- intermetallic Ru₃Ir (space group P-3m1), +1% equibiaxial strain in (11-20): vdW-DF-cx density of states N(E) averaged over approximately EF ± 0.2 eV 0.863 states/eV per atom
- rock-salt VC, at 20 GPa: optB88-vdW density of states N(E) averaged over approximately EF ± 0.2 eV 0.538 states/eV per atom, average Fermi velocity 4.807 10⁵ m/s